Calculated properties

[PBEsol on HSE06 geometries] monoclinic hafnium oxide (P21/c), Si on the Hf site complexed with Y on the Hf site (Si_Hf–Y_Hf), charge 0, spin 1/2, about C1 symmetry, nucleus: O with 3 Hf at 2.05 to 2.13 Å, 2.72 Å from the atom with the most spin (remark: a lower, rearranged state exists): ¹⁷O isotropic hyperfine coupling constant = -2.68 MHz, anisotropic ¹⁷O hyperfine coupling constant b (A∥ = a + 2b) = -3.83 MHz, ¹⁷O nuclear quadrupole coupling e²Qq/h = -0.50 MHz, atomic spin population (Voronoi partitioning) = 0.023 electrons
[HSE06] α-alumina (R-3c), Ca on the Al site complexed with Ga on the Al site (Ca_Al–Ga_Al), charge 0, spin 1/2, about C1 symmetry, nucleus: O with 4 Al at 1.86 to 1.99 Å, 2.56 Å from the atom with the most spin: ¹⁷O isotropic hyperfine coupling constant = -5.36 MHz, anisotropic ¹⁷O hyperfine coupling constant b (A∥ = a + 2b) = -6.80 MHz, ¹⁷O nuclear quadrupole coupling e²Qq/h = 2.01 MHz, EFG asymmetry (V_xx − V_yy)/V_zz = 0.58, atomic spin population (Voronoi partitioning) = 0.036 electrons, s-orbital spin population in the atom's PAW sphere = 0.001 electrons